Computed values

| Crystal | Space group | Case | Method | Remark | Result |
|---|---|---|---|---|---|
| reconstructed amorphous SiO2 with free OH, plus 5.5 HF per nm² | - | recoil ejection of SiF2(OH) from the surface, kick along the outward normal to the group SiF2(OH) as a whole, which has 1 Si-O bond to the surface and whose Si lies 1.40 Å below the highest atom, 1.45 nm² cell at 0 K | HSE06 on r²SCAN geometries | not checked against measurements; a learned potential made the glass | frozen-fragment dissociation energy for loss of neutral SiF2(OH) 7.37 eV |
| MgZnSe2 | P-4m2 | Hf(Mg), an ordered alloy | HSE | - | nearest-neighbour distance d_NN of Hf (neighbour: Se), charge +2 2.53 Å; Hf off-site displacement, q = +2 0.01 Å; nearest-neighbour distance d_NN of Hf (neighbour: Se), charge +1 2.58 Å; Hf off-site displacement, q = +1 0.01 Å; nearest-neighbour distance d_NN of Hf (neighbour: Se), charge 0 2.53 Å; Hf off-site displacement, q = 0 0.39 Å |
| cubic La2O3 | - | Ti(i) | r²SCAN | - | nearest-neighbour distance d_NN of Ti (neighbour: O), charge +4 1.82 Å; nearest-neighbour distance d_NN of Ti (neighbour: O), charge +3 1.92 Å; nearest-neighbour distance d_NN of Ti (neighbour: O), charge +2 2.04 Å; nearest-neighbour distance d_NN of Ti (neighbour: O), charge +1 2.33 Å; nearest-neighbour distance d_NN of Ti (neighbour: O), charge 0 2.29 Å |
| MgSiO3 glass | - | one H2O molecule, at one cell's bottleneck, in a ring of 2 Mg, 5 Si and 7 O atoms, centred 1.75 Å from the nearest atom of the undisturbed glass, closest contact H to O 1.85 Å | r²SCAN on r²SCAN+rVV10 geometries | not checked against measurements; a learned potential made the glass; for the intact gas, which may also react with the glass; one of the path's saddles is unconfirmed, so the barrier may be too low; a lower path may be missing | permeation barrier (highest point on the lowest-barrier path through the glass, relative to the free gas) 1.44 eV; percolation barrier for diffusion through the glass, measured from the deepest site 2.12 eV |
| the gas-phase dissociation SnMe3(NiPr2)⁻ → SnMe2(NiPr2) + CH3⁻ | - | - | ωB97M-V//ωB97X-D3(BJ) | not checked against measurements; the ion is at best metastable | dissociation energy D_0 2.24 eV |
| 4H-SiC | - | B(C)–Ge(Si) pair, in its lowest form at each charge | HSE | the spin is unsure; not checked against measurements | CTL (+1/0) referenced to the valence band edge, cell volume changed hydrostatically by -1.5% 0.199 eV; CTL (+1/0) referenced to the valence band edge, cell volume changed hydrostatically by +1.5% 0.189 eV; (+1/0) charge transition level above the VBM at -2% biaxial strain in the (001) plane 0.217 eV; (+1/0) charge transition level above the VBM at -1% strain under uniaxial stress along [100], most favorable defect orientation 0.087 eV; (+1/0) charge transition level above the VBM at +1% strain under uniaxial stress along [100], most favorable defect orientation 0.101 eV |
| zinc-blende SiGe | - | Cu(i), an ordered alloy, net spin 0 μB at charge +1 and 1 μB at charge 0 | HISS | - | generalised configuration coordinate offset ΔQ between the +1 and 0 charge states 0.36 amu^½ Å; peak atomic displacement for the +1/0 charge-state pair 0.02 Å |
| Nb3Al | Pm-3n | unsupported 1.01-nm-thick nanosheet with (110) faces, made, 11 atomic layers, both faces Nb-terminated and cut 0.92 Å above the next Al layer | RPBE on rescaled r²SCAN geometries | not checked against measurements | per-atom excess energy E_exc vs. bulk (0 K, extra atoms vs. Al metal) 0.383 eV atom⁻¹; 0 K surface excess energy per nominal area with a metallic Al reservoir for off-stoichiometric atoms 1.74 J/m2 |
| Si(100)-(2×1), with one H on each dimer atom | - | etch step F(g) → F (on its neighbour Si), with the surface's Si-Si parted (the first reaction of F• near the Si-Si back bond of (*Si)2(*SiH)SiF), 1.18 nm² cell | rev-vdW-DF2//r²SCAN+rVV10 | not checked against measurements; its electronic state is in doubt | product energy with respect to the separated reactants -3.64 eV |
| the reaction Co(cyclo[C(CHCH3)CHCHCHCH])(EtCp)* → Co(EtCp)* + cyclo[C(CHCH3)CHCHCHCH]* on Co/Si-terminated CoSi2(110) | - | - | harmonic transition-state theory on r²SCAN+rVV10//rev-vdW-DF2 | the same calculation in rev-vdW-DF2 missed its lab check on barriers | log10(k_f/s⁻¹) at 200 °C 8.7; log10(k_f/s⁻¹) at 300 °C 9.6; log10(k_f/s⁻¹) at 400 °C 10.3; log10 k_b (s⁻¹ per site, unit coverages) at 300 °C -8.9 |
| interstitial O near the interface of amorphous SiO2 on amorphous InGaZnO4 (model 2) | - | 0.4 Å into the amorphous SiO2 from interface 2, bonded to 2 O at charge +2, bonded to 1 Si + 2 Zn at charge -2 | r²SCAN | one site in one model; the same calculation in HSE06 missed its lab check | defect level (+2/+1) above E_V of a-InGaZnO4 0.20 eV; defect level (+1/0) above E_V of a-InGaZnO4 0.42 eV |
| indium zinc oxide (amorphous, 2 In per 1 Zn) | - | O atom (bonded to 1 In and 3 Zn at 1.90 to 2.18 Å), defect-free, quenched sample 4 | r²SCAN | such values missed their lab check; a learned potential made the glass | ¹⁷O quadrupole coupling constant (C_Q) 1.79 MHz; quadrupole asymmetry parameter η 0.51 |